According to r2SCAN+rVV10, from the Fermi surface, orthorhombic Cs3Pd2Ge2Br (Cmcm) has a mean plasma frequency of 2.51 eV.

According to r2SCAN+rVV10, monoclinic IrReAs2Te2 (P21) has a formation energy of -0.18 eV/atom.

According to G0W0 from r2SCAN, KBO2 (R-3c) has a calculated least direct gap by G0W0 with spin-orbit coupling of 7.75 eV and a calculated excess of the least direct gap over the band gap by G0W0 with spin-orbit coupling of 0.00 eV.

At the PBEsol, from the optical spectrum level, rhombohedral Sr4NiPt (R-3m) (wavelength: 633, thickness: 10) shows a plasma energy of the free electrons of 2.49 eV.